DFT results

hybrid DFT (HSE06) predicts that Ge on Si's site in Si2N2O (space group Cmc21) (charge -1, spin 1/2, about C1 symmetry, nucleus: N with 2 Si at 1.66 to 1.67 Å and 1 Ge at 1.95 Å, 1.95 Å from the atom with the most spin) (remark: this charge is never the stable one) has a ¹⁴N Fermi contact hyperfine constant of 75.1 MHz, a nitrogen-14 anisotropic hyperfine parameter (A∥ − a)/2 of 8.01 MHz, a ¹⁴N quadrupole coupling constant e²qQ/h of -1.95 MHz, an EFG asymmetry (V_xx − V_yy)/V_zz of 0.22, a Voronoi spin population of the atom of 0.176 electrons and a s-orbital spin population in the atom's PAW sphere of 0.025 electrons.

ωB97M-V//PBE0-D3(BJ) gives the gas-phase reaction BiH2(CF3) → BiH + CHF3 (remark: not checked against measurements; the products need a change of spin) a Δ‡H at 298 K (one step) of 164.7 kJ mol⁻¹, a one-step Gibbs energy of the transition state relative to the reactants at 298 K and 1 bar of 164 kJ mol⁻¹, a one-step Gibbs energy of the transition state relative to the reactants at 500 K and 1 bar of 163 kJ mol⁻¹ and a one-step Gibbs energy of the transition state relative to the reactants at 700 K and 1 bar of 163 kJ mol⁻¹.

detailed balance with unit sticking on r2SCAN+rVV10//rev-vdW-DF2 predicts that CO adsorbed on Al/Sc-terminated Al3Sc(111) (remark: the same calculation in rev-vdW-DF2 missed its lab check on binding energies; some starts fell apart, so it may be short-lived) has a desorption rate constant at 200 °C, log10(k/s⁻¹) of 3.7, a desorption rate constant at 300 °C, log10(k/s⁻¹) of 5.7 and a desorption rate constant at 400 °C, log10(k/s⁻¹) of 7.0.

CCSD(T)//ωB97X-D3(BJ) gives the gas-phase dissociative electron attachment e⁻ + WCl(OH) → W(OH) + Cl⁻ (remark: not checked against measurements; a ground state's spin is unsure) a thermochemical threshold E_th(0 K) of 1.25 eV.

HSE06 on r2SCAN geometries gives an O atom (bonded to 1 In and 3 Zn; 3.73 Å from the defect) at interstitial H (charge -1; as a hydroxyl; nearest metals Zn at 2.3 Å, Zn at 2.4 Å, In at 2.5 Å, In at 2.7 Å and In at 3.3 Å) in amorphous In-Ga-Zn-O (In:Ga:Zn = 2:1:2) (remark: such values missed their lab check; a learned potential made the glass; metals trap two of the electrons, and in HSE06 such forms are almost never as stable as charge +1; includes a lasting rearrangement of the glass) a C_Q(¹⁷O) of 1.31 MHz.

r2SCAN + T-matrix and Boltzmann transport predicts that a substitutional P impurity at the O site (PO) in rock-salt magnesium monoxide (1 × 10²⁰ cm⁻³ neutral defects, each with 1 unpaired spin) (remark: this method missed its lab check; leaves out scattering by the defect's spin or reorientation; the change in the bonds probably reaches beyond the atoms calculated) has a mean rate of pure mass-difference scattering of phonons by defects at 2 THz of 0.033 ns⁻¹, a mean rate of pure mass-difference scattering of phonons by defects at 3 THz of 0.17 ns⁻¹, a mean rate of pure mass-difference scattering of phonons by defects at 4 THz of 0.59 ns⁻¹, a mean rate of pure mass-difference scattering of phonons by defects at 6 THz of 3.7 ns⁻¹, a mean rate of pure mass-difference scattering of phonons by defects at 8 THz of 8.9 ns⁻¹ and a mean rate of pure mass-difference scattering of phonons by defects at 12 THz of 19 ns⁻¹.

DFT (r2SCAN) predicts that the Ga–C complex (Ga(Si)–C(i)) in diamond cubic elemental silicon (space group Fd-3m) (total magnetic moment 1 μB for q = 0 and 0 μB for q = -1, metastable configuration at q = -1) (remark: such values missed their lab check) has a relaxation energy in charge state 0, from the equilibrium geometry of charge state -1 of 0.06 eV, a Huang–Rhys factor S for relaxation in charge state 0 from the geometry of charge state -1 of 1.8, an effective phonon energy ħΩ in charge state 0, along the 0/-1 configuration coordinate of 33 meV, a relaxation energy in charge state -1, from the equilibrium geometry of charge state 0 of 0.06 eV, a Huang–Rhys factor S for relaxation in charge state -1 from the geometry of charge state 0 of 1.7 and an effective phonon energy ħΩ in charge state -1, along the 0/-1 configuration coordinate of 33 meV.

r2SCAN (VASP) gives P substituting for As at the (110) antiphase boundary in cubic GaAs (gallium monoarsenide) (space group F-43m) (translated along the interface relative to the ideal geometry, total charge 0) a Bader charge of P at the site nearest the fault plane of -0.6 e, a d_min(P–As) at the site closest to the fault plane of 2.354 angstrom, a distance of the P atom from its nominal position when occupying the site nearest the fault plane of 0.03 angstrom, a Bader charge of P far from the fault of -0.8 e, a distance from P to its nearest Ga neighbor in the bulk-like region far from the fault of 2.396 angstrom and an off-center displacement of P far from the fault of 0.00 angstrom.

r2SCAN + Kubo-Greenwood on PBEsol geometries predicts that randomly distributed O interstitials in tetragonal TiAl (titanium monoaluminide) (space group P4/mmm) (11.8 defects per 100 lattice sites, static lattice, directionally averaged) (remark: not checked against measurements) has a ρ_0 of 112 micro-ohm cm and a specific residual resistivity of the defects ρ_0/c of 9.5 μΩ cm per % of sites.

DFT (LDA) predicts that hexagonal GaN (layered, sheets fixed flat) with an average Sc cation-site occupancy of 41.7% and the dopants limited to every second layer perpendicular to c (Ga28Sc20N48 supercell, zero stress) (remark: not checked against measurements) has a relative energy (wurtzite phase = 0) of 133.3 meV per formula unit.

r2SCAN+rVV10 gives a Cl atom (in Cl3MoO; bonded to Mo) of reacted MoOCl4 (split into Cl3MoO (on Ni and Si) and Cl (on Si)) on pristine NiSi(010) in the Pnma setting with b as the smallest lattice parameter (surface concentration Γ = 0.89 nm⁻²) (remark: the thin slab distorts; the surface is metastable, as it has a lower form; other products may be lower) a bonded Cl–Mo distance of 2.25 angstrom and a height relative to the topmost heavy atom of the surface before adsorption of 4.0 angstrom.

r2SCAN+rVV10 gives a shorted capacitor of polar (Pca21) Hf0.5Zr0.5O2 (111) between Ru(0001) electrodes (6 cation planes thick, ordered alloy, hcp Ru strained to fit the film, abrupt single-domain model, polarization counted from cubic fluorite, with 1/2 N added for each outermost cation at its top interface, polarized away from the top interface, at the interface that the polarization points toward) (remark: not checked against measurements) an area-normalised count of contacts from film oxygen to electrode ruthenium of 6.6 per nm², a shortest O(film)–Ru(electrode) distance of 2.05 angstrom, a mean separation of film O and electrode Ru atoms in contact across the interface of 2.09 angstrom, an area-normalised count of contacts from film zirconium to electrode ruthenium of 17.7 per nm², a shortest Zr(film)–Ru(electrode) distance of 2.96 angstrom and a mean separation of film Zr and electrode Ru atoms in contact across the interface of 3.41 angstrom.